First-principles data

RPBE + transition-state theory with a kT/h prefactor gives a near-interface Ge dangling-bond defect backed by one Ge and two Si at SiO2 on relaxed Si0.5Ge0.5(001) (0.5 Å into the Si0.5Ge0.5 from interface 2, total charge 0, reaction: Ge-H + H2O → Ge-OH + H2) (remark: one path at one site in one model; the products have a lower arrangement; not checked against measurements) a log10 of the zero-point-corrected reverse rate per second (at 125 °C) of 1.2 and a log10 of the zero-point-corrected reverse rate per second (at 400 °C) of 6.2.